First-principles data

Within r2SCAN, Ca4MgZn (F-43m) is found to have an elastic stiffness constant C$_{11}$ of 44.4 GPa, an elastic stiffness constant C$_{12}$ of 14.7 GPa and an elastic stiffness constant C$_{44}$ of 10.9 GPa.
YFe$_4$Si (Cmmm, no. 65) was studied in r2SCAN, where its elastic stiffness constant C$_{44}$ equals 70.3 GPa, its elastic stiffness constant C$_{55}$ equals 89.0 GPa and its elastic stiffness constant C$_{66}$ equals 79.5 GPa.
Tl$_3$WF$_7$ (R3m, no. 160) was studied in r2SCAN+U, where its elastic stiffness constant C$_{11}$ equals 51.6 GPa, its elastic stiffness constant C$_{12}$ equals 25.5 GPa, its elastic stiffness constant C$_{13}$ equals 18.4 GPa, its elastic stiffness constant C$_{33}$ equals 60.2 GPa, its elastic stiffness constant C$_{44}$ equals 4.0 GPa and its elastic stiffness constant C$_{14}$ equals 2.6 GPa.
Within r2SCAN+rVV10, C14H10ClN3S (P-1) is found to have an elastic stiffness constant C$_{24}$ of -0.2 GPa, an elastic stiffness constant C$_{25}$ of 1.8 GPa, an elastic stiffness constant C$_{26}$ of -3.3 GPa, an elastic stiffness constant C$_{34}$ of 2.0 GPa, an elastic stiffness constant C$_{35}$ of -2.0 GPa and an elastic stiffness constant C$_{36}$ of -0.1 GPa.